First-principles data

Within r2SCAN on HSE06 geometries, P(Si)–N(i) in 4H-SiC (4H polytype, charge +1, spin 1/2, on the quasi-cubic site of Si, about C1 symmetry, nucleus: C with 1 P at 1.80 Å and 3 Si at 1.88 to 1.93 Å, 2.72 Å from the atom with the most spin) is found to have a net spin on the atom (in its Voronoi cell) of 0.029 electrons.
Ge on Si's site next to interstitial N in diamond cubic Si in Fd-3m (charge 0, spin 1/2, about Cs symmetry, nucleus: Si with 1 N at 1.77 Å and 4 Si at 2.33 to 2.66 Å, 2.66 Å from the atom with the most spin) was studied in PBEsol on HSE06 geometries, where its net spin on the atom (in its Voronoi cell) equals 0.026 electrons.
A N(O) center in baddeleyite-type HfO2 (charge +2, spin 1/2, on the O site with 3 Hf at a mean 2.08 Å, about C1 symmetry, nucleus: Hf with 7 O at 2.05 to 2.27 Å, 3.1 Å from the atom with the most spin) was studied in DD-PBE0 on HSE06 geometries, where its net spin on the atom (in its Voronoi cell) equals 0.005 electrons.